Simulation summary

compound & case & functional & remark & transition-state energy above the adsorbed reactants [eV] \\
\hline
α-cristobalite SiO2(101) surface with 4.9 single silanol groups/nm² & reaction O-SiH2(NEt2)* + NH2 → O-SiH2(NEtCHMe)* + NH3 (hydrogen abstraction by a radical; following O-H* + SiH2(NEt2)2 → O-SiH2(NEt2)* + HNEt2; the grafted Si is bonded to one O of the surface), 1.63 nm² cell & r2SCAN+rVV10 & not checked against measurements; depends by tenths of an eV on whether the radical is hydrogen-bonded; depends on whether the radical takes a hydrogen bond & 0.32 \\